Computed values

Calculations on Mn_2/θ-TaN(0001):NH (1 ML, on the next N sites) (non-reacted adsorption configuration) with r2SCAN+rVV10 (remark: this method missed its lab check; rests on an intact structure that is metastable against reacting with the surface; the slab's magnetism may be an artefact; an idealized termination) yield a heaped or upright minus flat-lying energy difference of 0.79 eV.
Calculations on the Nb_2 cluster on α-Al2O3(0001) hydroxylated with 15.3 bridging OH per nm² (non-reacted adsorption configuration) with r2SCAN+rVV10 (remark: this method missed its lab check; may include a change of the surface itself; rests on an intact structure that is metastable against reacting with the surface) yield a heaped or upright minus flat-lying energy difference of 0.41 eV.
Calculations on a 3-atom Pd cluster on a free monolayer of MoS2, with one top S in 16 missing (unreacted with the surface) with rev-vdW-DF2 (remark: the same calculation in r2SCAN+rVV10 missed its lab check; only one of the forms has an atom in the vacancy; the flat form isn't level) yield a heaped or upright minus flat-lying energy difference of 3.04 eV.
Calculations on a cluster of 3 Re atoms on a 1L h-BN sheet (non-reacted adsorption configuration) with PBEsol (remark: the same calculation in r2SCAN+rVV10 missed its lab check; the flat form may be barely stable, or a saddle; the flat form isn't level) yield a heaped or upright minus flat-lying energy difference of -0.37 eV.
Calculations on Ru_5 on hydroxylated m-HfO2(-111) (2.3 terminal and 2.3 bridging OH groups per nm²) (non-reacted adsorption configuration) with r2SCAN+rVV10 (remark: this method missed its lab check; rests on an intact structure that is metastable against reacting with the surface; the flat form isn't level) yield a heaped or upright minus flat-lying energy difference of -0.89 eV.
Calculations on the RuAl(110)-supported W_5 cluster (bare support) (non-reacted adsorption configuration) with RPBE (remark: the same calculation in r2SCAN+rVV10 missed its lab check) yield a heaped or upright minus flat-lying energy difference of -0.53 eV.
With r2SCAN+rVV10, we obtain for Bi_n (n = 5) on bare rutile-phase TiO2(110) (non-reacted adsorption configuration) (remark: this method missed its lab check; depends on the slab's thickness) a heaped or upright minus flat-lying energy difference of -1.01 eV.
With r2SCAN+rVV10, we obtain for Mg_6 on fully CH3-terminated Si(111) (one CH3 on each top Si atom) (non-reacted adsorption configuration) (remark: this method missed its lab check; a larger cell may hold a lower, longer shape; the heaped form may be barely stable, or a saddle) a heaped or upright minus flat-lying energy difference of -0.32 eV.
With r2SCAN+rVV10, we obtain for a 5-atom Nb cluster on Mo(110) (unreacted with the surface) (remark: this method missed its lab check) a heaped or upright minus flat-lying energy difference of 1.20 eV.
With PBEsol, we obtain for an adsorbed Mg6 cluster on the basal plane of monolayer 1T-PtSe2 (non-reacted adsorption configuration) (remark: the same calculation in r2SCAN+rVV10 missed its lab check; a larger cell may hold a lower, longer shape; rests on an intact structure that is metastable against reacting with the surface; the flat form isn't level) a heaped or upright minus flat-lying energy difference of -0.27 eV.
With r2SCAN+rVV10, we obtain for a 4-atom Mg cluster on bare GaN(10-10) (unreacted with the surface) (remark: this method missed its lab check) a heaped or upright minus flat-lying energy difference of 0.29 eV.
Calculations on the AlN(10-10)-supported Re_2 cluster (bare support) (non-reacted adsorption configuration) with r2SCAN+rVV10 (remark: this method missed its lab check) yield a heaped or upright minus flat-lying energy difference of 1.33 eV.
Calculations on a 5-atom silver nucleus on the surface of monolayer MoSe2 (non-reacted adsorption configuration) with r2SCAN+rVV10 (remark: this method missed its lab check; the program warned about an electronic state; the flat form isn't level) yield a heaped or upright minus flat-lying energy difference of -0.02 eV.
With rev-vdW-DF2, we obtain for Ni_5 on β-Si3N4(10-10) (4.5 NH2 nm⁻² and 4.5 NH nm⁻²) (non-reacted adsorption configuration) (remark: the same calculation in r2SCAN+rVV10 missed its lab check; an atom lies within the surface; rests on an intact structure that is metastable against reacting with the surface; the flat form isn't level) a heaped or upright minus flat-lying energy difference of -0.99 eV.
With PBEsol, we obtain for Ni3 supported on trimethylsilylated α-cristobalite SiO2(101) with OSiMe3 and OH surface densities of 2.4 and 2.4 nm⁻², respectively (non-reacted adsorption configuration) (remark: the same calculation in r2SCAN+rVV10 missed its lab check; an atom lies within the surface; may include a change of the surface itself; rests on an intact structure that is metastable against reacting with the surface) a heaped or upright minus flat-lying energy difference of 0.13 eV.
Calculations on a 3-atom Ag cluster on bare RuO2(110) (unreacted with the surface) with PBEsol (remark: the same calculation in r2SCAN+rVV10 missed its lab check; the slab's magnetism may be an artefact) yield a heaped or upright minus flat-lying energy difference of 0.16 eV.